At the r²SCAN-D4//ωB97X-D3(BJ) level, gaseous CoHCl2I (remark: spin-contaminated; a species has a lower, rearranged form) shows an energy of the quartet relative to the doublet of 8.6 kJ/mol.